At the transition-state theory on optB88-vdW//r2SCAN+rVV10 level, the reaction C6H11* + H2 → C6H12 + H* at a full inhibitor layer of 3-hexyne (bound by hexyne + H* → C6H11*; 2.7 per nm²) on amorphous MoO3 with 4.1 × 10¹⁴ OH/cm² (model of Mo native oxide) (lateral cell area 1.46 nm², under 10 Pa of gas) (remark: r2SCAN+rVV10 missed its lab check on layers' densities and losses; one patch of a glass that a learned potential made; the loss may only thin the layer) shows a log10 of the site-normalized net reaction rate in s⁻¹ at 150 °C, with competing channels neglected of -15.8, a log10 of the site-normalized net reaction rate in s⁻¹ at 250 °C, with competing channels neglected of -12.1, a log10 of the site-normalized net reaction rate in s⁻¹ at 350 °C, with competing channels neglected of -9.6 and a log10 of the site-normalized net reaction rate in s⁻¹ at 450 °C, with competing channels neglected of -7.8.
At the transition-state theory on rev-vdW-DF2//r2SCAN+rVV10 level, the reaction [C8H17S]* + MoO2Cl2 → Cl* + [C8H17S]MoO2Cl* at a full inhibitor layer of 1-octanethiol (bound by OctSH → C8H17S* + ½ H2; 5.6 per nm²), less one molecule per cell, on clean TiN(100) surface (lateral cell area 1.78 nm², under 10 Pa of gas) (remark: not checked against measurements; from a constrained structure, not a true saddle; the reference layer relaxed to a lower form; the top may be a constrained point on the way into the layer; the top of the way in, as none of the reaction's own was located; with estimated vibrations) shows an Arrhenius activation energy for reaction from the adsorbed state (400 °C) of 0.60 eV, a log10 of the forward rate constant from the adsorbed state (s⁻¹) at 400 °C of 7.7 and a log10 of the fraction of impinging molecules that react at 400 °C of -6.9.
According to transition-state theory on rev-vdW-DF2//r2SCAN+rVV10, the reaction Ru(PhEt)(Et-chd) → Ru(PhEt)* + Et-chd (Ru(PhEt)(Et-chd) = (1-ethyl-1,4-cyclohexadiene)(ethylbenzene)ruthenium) at a full inhibitor layer of butylphosphonic acid (bound by BuPO3H2 + OH* → PC4H10O3* + H2O; 0.7 per nm²) on methyl-functionalized amorphous SiO2 (model of SiOCH) with 2.8 Si-CH3/nm² and 1.4 OH/nm² (lateral cell area 1.45 nm², under 10 Pa of gas) (remark: not checked against measurements; no saddle was found; one patch of a glass that a learned potential made; the products lie above the transition state; the slab may have a lower form; with estimated vibrations) has a log10 of the site-normalized net reaction rate in s⁻¹ at 150 °C, with competing channels neglected of -35.9, a log10 of the site-normalized net reaction rate in s⁻¹ at 250 °C, with competing channels neglected of -28.2 and a log10 of the site-normalized net reaction rate in s⁻¹ at 350 °C, with competing channels neglected of -23.0.
According to optB88-vdW//r2SCAN+rVV10, the reaction TiI4 → TiI3* + I* at a full inhibitor layer of butanethiol (bound by BuSH → C4H9S* + ½ H2; 6.1 per nm²) on pristine Cu(111) (supercell area of 1.48 nm²) (remark: not checked against measurements; a surface atom is drawn up, over an unknown barrier; from a constrained structure, not a true saddle; its electronic state is in doubt) has an energy of the transition state with respect to the separated reactants of 2.02 eV, a barrier height measured from the adsorbed state of 2.77 eV and a shift of the transition-state energy by the inhibitor, inhibited less uninhibited surface, each at its best site of 4.06 eV.
At the optB88-vdW//r2SCAN+rVV10 level, bis(ethylcyclopentadienyl)ruthenium adsorbed on a full inhibitor layer of butanethiol (bound by BuSH → C4H9S* + ½ H2; 5.7 per nm²) on Ru(0001) with a (2×2) overlayer of 0.25 ML O in hcp hollow sites (supercell area of 1.76 nm²) (remark: not checked against measurements) shows an energy of molecular adsorption, with negative values meaning bound of -0.66 eV.
According to optB88-vdW//r2SCAN+rVV10, the reaction [C4H9S]* + HfCl4 → Cl* + [C4H9S]HfCl3 at a full inhibitor layer of butanethiol (bound by BuSH + NH2* → C4H9S* + NH3; 3.4 per nm²) on dimerized Si(100)-(2×1) slab bearing one NH2 per dimer along one side of the row and one H per dimer along the other (supercell area of 1.18 nm²) (remark: not checked against measurements; an unconfirmed saddle) has an energy of the transition state with respect to the separated reactants of 0.30 eV and a barrier height measured from the adsorbed state of 1.29 eV.
According to transition-state theory on HSE06-D3(BJ)//r2SCAN+rVV10, tris(cyclopentadienyl)lanthanum adsorbed on a full inhibitor layer of aniline (bound by aniline + OH* → C6H6N* + H2O; 4.2 per nm²) on amorphous HfO2 with 6.7 OH per nm² (1.19 nm² cell, gas at 10 Pa) (remark: not checked against measurements; one patch of a glass that a learned potential made; with estimated vibrations) has a log10 of the equilibrium fractional coverage of the molecular (non-dissociated) precursor state at 250 °C, ignoring its reactions of -5.6.
At the r2SCAN+rVV10 level, bis(acetylacetonato)dioxomolybdenum adsorbed on a full inhibitor layer of acetic acid (bound by AcOH → C2H3O2* + ½ H2; 7.4 per nm²) on bare W(110) (1.48 nm² cell) (remark: not checked against measurements) shows an energy of molecular adsorption, with negative values meaning bound of -0.82 eV.
According to optB88-vdW//r2SCAN+rVV10, the reaction Hf(OtBu)4 → Hf(OtBu)3* + OtBu* (Hf(OtBu)4 = tetrakis(tert-butoxo)hafnium) on bare noncrystalline Al2O3 (supercell area of 1.11 nm²) (remark: not checked against measurements; one patch of a glass that a learned potential made) has a reaction energy from the separated reactants to the adsorbed products of -4.96 eV.
At the transition-state theory on r2SCAN+rVV10 level, the reaction Ru(tmm)(CO)3 → Ru(tmm)(CO)3* (between the inhibitors; Ru(tmm)(CO)3 = tricarbonyl(trimethylenemethane)ruthenium) at a full inhibitor layer of pyridine (bound by pyridine → C5H4N* + ½ H2; 4.2 per nm²), less one molecule per cell, on pristine Pt(111) (lateral cell area 1.67 nm², under 10 Pa of gas) (remark: not checked against measurements; from a constrained structure, not a true saddle; the inhibitors move aside, over an unknown barrier; the top may be a constrained point on the way into the layer; with estimated vibrations) shows a log10 of the prefactor of the reaction from the adsorbed state in s⁻¹ at 250 °C of 12.1 and a log10 of the forward rate constant from the adsorbed state (s⁻¹) at 250 °C of 6.3.
According to transition-state theory on rev-vdW-DF2//r2SCAN+rVV10, the reaction Mo(PhEt)2 → Mo(PhEt)* + PhEt (Mo(PhEt)2 = bis(ethylbenzene)molybdenum) on OH-terminated a-WO3 (4.1 OH/nm²) as a model for tungsten native oxide (lateral cell area 1.46 nm², under 10 Pa of gas) (remark: this method missed its lab check on sticking probabilities; a lower path may exist; an upper limit; from a constrained structure, not a true saddle; its electronic state is in doubt; one patch of a glass that a learned potential made; with estimated vibrations) has a log10 of the fraction of impinging molecules that react at 250 °C of -4.8.
According to transition-state theory on optB88-vdW//r2SCAN+rVV10, the reaction CoCp2 → Co(C5H5)* + C5H5* (CoCp2 = bis(cyclopentadienyl)cobalt) at a full inhibitor layer of butanethiol (bound by BuSH → C4H9S* + ½ H2; 6.1 per nm²) on bare Co(0001) (1.47 nm² cell, gas at 10 Pa) (remark: not checked against measurements; a surface atom is drawn up, over an unknown barrier; from a constrained structure, not a true saddle; its electronic state is in doubt; with estimated vibrations) has a log10 of the forward rate constant from the adsorbed state (s⁻¹) at 250 °C of -32.6.
According to optB88-vdW//r2SCAN+rVV10, the reaction [C6H6N]* + HfCl4 → Cl* + [C6H6N]HfCl3 at a full inhibitor layer of aniline (bound by aniline + OH* → C6H6N* + H2O; 3.3 per nm²) on hydroxylated hexagonal La2O3(0001), with 10.0 OH per nm² (1.20 nm² cell) (remark: not checked against measurements; other bonds change too; the slab has a lower form; the surface has many forms, and lower ones may exist) has an overall reaction energy, separated reactants to separated products of 0.20 eV.
According to transition-state theory on optB88-vdW//r2SCAN+rVV10, the reaction HfCp2Me2 → Hf(C5H5)2Me* + Me* (HfCp2Me2 = bis(cyclopentadienyl)dimethylhafnium) on bare Mo(110) (1.12 nm² cell, gas at 10 Pa) (remark: r2SCAN+rVV10 missed its lab check on sticking probabilities; a higher saddle may lie on the way; a lower path may exist; other bonds change too; the adsorbed molecule has a nearly broken bond) has a log10 of the forward rate constant from the adsorbed state (s⁻¹) at 250 °C of 12.2.
According to r2SCAN+rVV10, HfCl4 adsorbed on a full inhibitor layer of pinacolborane (bound by HBpin + H* → BC6H12O2* + H2; 1.7 per nm²) on amorphous Si3N4 with 4.3 NH2 and 4.3 NH per nm² (1.16 nm² cell) (remark: one patch of a glass that a learned potential made; the slab has a lower form) has a shortest chlorine–hydrogen distance, from the molecule to the surface of 2.49 Å, a shortest hafnium–nitrogen distance, from the molecule to the surface of 2.31 Å, a z(Hf, precursor) − z(top heavy atom, undisturbed layer) of -4.1 Å and a net Bader charge of the adsorbed molecule of -0.14 e.
At the transition-state theory on rev-vdW-DF2//r2SCAN+rVV10 level, the reaction HfCl4 → HfCl3* + Cl* at a full inhibitor layer of (dimethylamino)trimethylsilane (bound by SiMe3(NMe2) + H* → SiC3H9* + C2H7N; 3.4 per nm²), less one molecule per cell, on a-InGaZnO4 slab with 6.9 surface OH per nm² (lateral cell area 1.16 nm², under 10 Pa of gas) (remark: not checked against measurements; from a constrained structure, not a true saddle; one patch of a glass that a learned potential made; the product can fall back, so it assumes a further step that takes 1 s; the slab has a lower form; the top may be a constrained point on the way into the layer; with estimated vibrations) shows a log10 of the site-normalized net reaction rate in s⁻¹ at 150 °C, with competing channels neglected of 0.7.